With vdW-DF-C09, we obtain for ordered Mg0.5Zn0.5O (P3m1, #156) (P3m1-ordered, unlike-pair fraction 50%) (remark: doubtful: it includes the strain energy of another functional's geometry) an energy relative to the P3m1 order with 33% unlike pairs of -6.252 meV/atom.
With SevenNet-0 (machine-learned potential), we obtain for MgHgZnTe3 (P3m1, #156) (P3m1-ordered, unlike-pair fraction 50%) an energy relative to the P3m1 order with 33% unlike pairs of 2.567 meV/atom.
Calculations on GaAlN2 (P3m1) (P3m1 order with 50% unlike pairs) with PET-OMAD-S+D3(BJ) (machine-learned potential) yield an energy relative to the P3m1 order with 33% unlike pairs of -0.095 meV/atom.
With r2SCAN+D4, we obtain for Cd3Se2Te (P6_3mc, #186) (remark: doubtful: it includes the strain energy of another functional's geometry) an energy relative to the P3m1 order with 33% unlike pairs of 0.020 meV/atom.
Calculations on ordered CdS0.5Se0.5 (P3m1, #156) (P3m1-ordered, unlike-pair fraction 17%) with PBE (remark: doubtful: it includes the strain energy of another functional's geometry) yield an energy relative to the P3m1 order with 33% unlike pairs of -0.437 meV/atom.
Calculations on MgZn2O3 (P3m1, #156) (P3m1-ordered, unlike-pair fraction 17%) with PBEsol yield an energy relative to the P3m1 order with 33% unlike pairs of 2.445 meV/atom.
With PBE, we obtain for InGaAlP3 (P3m1, #156) (P3m1-ordered, unlike-pair fraction 17%) an energy relative to the P3m1 order with 33% unlike pairs of -0.379 meV/atom.
With GFN1-xTB (tight binding), we obtain for ordered GaP0.5As0.5 (P3m1, #156) (P3m1-ordered, unlike-pair fraction 17%) an energy relative to the P3m1 order with 33% unlike pairs of 2.346 meV/atom.